First-principles data

1. zinc-blende iron mononitride (F4̄3m): revPBE (remark: doubtful) density of states within about 0.2 eV of the Fermi energy 0.681 states/eV per atom, Fermi velocity averaged over the Fermi surface 3.553 10⁵ m/s
2. C40 vanadium disilicide: LDA density of states within about 0.2 eV of the Fermi energy 0.591 states/eV per atom
3. 2H-silver, (0001) slab, 4.8 Å slab: WC density of states within about 0.2 eV of the Fermi energy 0.303 states/eV per atom
4. FeCo₂Pt₃ intermetallic (P4/mmm): PBEsol density of states within about 0.2 eV of the Fermi energy 1.029 states/eV per atom, spin polarization ratio near the Fermi energy -59.90 %, modulus of rigidity (Hill average) 118.6 GPa, polycrystalline Young's modulus (Hill) 306.6 GPa, elastic stiffness constant C11 469.6 GPa, elastic stiffness constant C12 106.9 GPa